| compound | space group | theory | remark | transverse speed of sound in a polycrystal [km/s] | elastic Debye temperature [K] |
|---|---|---|---|---|---|
| ordered In0.8Al0.2P | R3m | GGA-PBEsol | - | 2.802 | 321.0 |
| La4O2Se3S | Pmc2_1 | SevenNet-l3i5 (machine-learned potential) | - | 1.802 | 205.3 |
| Al5GaN6 | P31m | GGA-PBEsol | - | 5.586 | 840.7 |
| Cs2NiPd2Se4 | Fmmm | SevenNet-0 (machine-learned potential) | - | 1.066 | 115.0 |
| CdCoSn2O6 | R3 | SevenNet-0 (machine-learned potential) | - | 2.433 | 350.8 |
| SrCaOsH6 | F-43m | GGA-PBEsol | - | 2.588 | 383.3 |
| ordered MgSi0.5Ge0.5O3 | R3 | MACE-MPA-0 (machine-learned potential) | - | 4.975 | 775.0 |
| ordered In0.2Ga0.8As0.2P0.8 | I-4 | GFN1-xTB (tight binding) | - | 2.894 | 337.1 |
| ordered GaSb0.25P0.75 | P-43m | PET-MAD-S 1.6 (machine-learned potential) | - | 3.068 | 360.2 |
| Ti8Mn4BeOs3 | Pm-3m | PET-OMat-S (machine-learned potential) | - | 2.923 | 405.3 |
| TiSn3S4Te2Se2 | C2/m | PET-OMAD-S (machine-learned potential) | - | 1.830 | 207.7 |
| Fe3W | Fm-3m | EAM (force field) | - | 2.883 | 417.0 |
| Na3BSeS2 | C2/c | PET-OMat-S (machine-learned potential) | - | 2.139 | 249.3 |
| ordered PdAs1.5P0.5 | P1 | DFT-LDA | - | 2.648 | 335.0 |
| ordered Cs1.5K4.5ZnSe4 | Cm | PET-OMat-S (machine-learned potential) | - | 1.609 | 162.4 |
| ordered SrAl0.75In0.25Sn | P3m1 | PET-MAD-S 1.6 (machine-learned potential) | - | 2.325 | 247.8 |
| PdPt5ZnAl | I2_12_12_1 | PET-OMat-S (machine-learned potential) | - | 1.936 | 262.8 |
| Mg2Zn2SnSiO8 | Imm2 | MACE-MPA-0 (machine-learned potential) | - | 3.428 | 515.0 |
| YTaMo2W2 | Imm2 | MACE-MPA-0 (machine-learned potential) | - | 2.212 | 280.4 |
| ordered Al0.75In0.25N | P-43m | optB88-vdW | - | 4.689 | 678.7 |
| InGaAl2O6 | Cm | SevenNet-l3i5 (machine-learned potential) | - | 3.589 | 535.0 |
| Pt2Pd2AlZn3 | Fmm2 | SevenNet-0 (machine-learned potential) | doubtful: it relaxed to a cell whose proportions differ from the given one's by over 8% | 1.073 | 148.7 |
| ordered HgAl1.5In0.5Se4 | C2 | PET-OMAD-S (machine-learned potential) | - | 1.851 | 207.0 |
| SnPbSi4C5Ge | Pm | PET-MAD-S 1.6 (machine-learned potential) | - | 4.082 | 558.8 |
| Sn5Pb3S2Se2Te4 | P1 | MACE-MPA-0 (machine-learned potential) | - | 1.506 | 159.3 |
| ordered MgHfZr0.5Ti0.5O5 | Cm | MACE-MPA-0 (machine-learned potential) | - | 3.296 | 463.9 |
| Si4GeC3 | P-43m | GGA-PBEsol | - | 5.444 | 767.7 |
| ordered NbMoSe2.5S0.5 | Pm | PET-OMat-S (machine-learned potential) | - | 2.301 | 282.0 |
| In12P6BiSb4As | Cm | MACE-MPA-0 (machine-learned potential) | - | 1.826 | 194.6 |
| ordered AlP0.25As0.5Sb0.25 | R3m | GGA-PBEsol | - | 3.218 | 370.9 |
| ordered MgSi0.75Ge0.25N2 | P1 | SevenNet-l3i5+D3(BJ) (machine-learned potential) | - | 5.270 | 787.0 |
| HfZrO2STe | P2_1 | MACE-MPA-0 (machine-learned potential) | - | 1.942 | 255.1 |